{"compound": "N3Cl", "space_group": "Cmc21", "system": "at 2 GPa", "method": "TASK", "electron band mass [m_e]": 1.65}
{"compound": "tetragonal K2LiAg3V2O8", "space_group": "P-4, No. 81", "system": "(001) plane strained biaxially by -2%", "method": "r2SCAN meta-GGA", "electron band mass [m_e]": 0.87}
{"compound": "orthorhombic Rb2TlBr3", "space_group": "Immm, No. 71", "method": "r2SCAN meta-GGA", "lowest zone-centre optic mode frequency (negative when imaginary) [1/cm]": 30.27}
{"compound": "orthorhombic Gd3In3Si", "space_group": "Imm2, No. 44", "method": "r2SCAN+SOC", "total magnetic moment per atom [μB/atom]": 3.26}
{"compound": "tetragonal RbMgCuTe2", "space_group": "I-4m2, No. 119", "method": "r2SCAN meta-GGA", "incompressibility [GPa]": 25}
{"compound": "trigonal NbPt4S4Se6", "space_group": "P3m1, No. 156", "method": "r2SCAN+D3(BJ)", "calculated density [g/cm3]": 7.934, "mean distance to the closest neighbouring atom [Å]": 2.474, "cell parameter a [Å]": 3.613, "lattice constant c [Å]": 27.32, "avg. NN distance at the Nb site (6 neighbors) [Å]": 2.573}
{"compound": "triclinic C5H8BrIN2OS", "space_group": "P-1, No. 2", "method": "r2SCAN+D3(BJ)", "Hill-averaged shear modulus GH [GPa]": 5.51, "VRH Young's modulus [GPa]": 14.36, "VRH Poisson's ratio": 0.303}
{"compound": "cubic NbCoSi", "space_group": "F-43m, No. 216", "method": "SevenNet-l3i5 (machine-learned potential)", "incompressibility [GPa]": 181}